First-principles data

Calculations on gaseous IrMe(CO)4 (name: tetracarbonyl(methyl)iridium) with binary-encounter-Bethe (BEB) theory on Hartree-Fock orbitals with an ωB97M-V threshold (remark: not checked against measurements; Hartree-Fock's electronic state may differ from DFT's) yield an electron-impact ionization rate constant (Maxwellian EEDF, T_e = 2 eV) of 4.9e-16 m³/s, an electron-impact ionization rate constant (Maxwellian EEDF, T_e = 3 eV) of 3.4e-15 m³/s, an electron-impact ionization rate constant (Maxwellian EEDF, T_e = 5 eV) of 2.1e-14 m³/s and an electron-impact ionization rate constant (Maxwellian EEDF, T_e = 10 eV) of 1.1e-13 m³/s.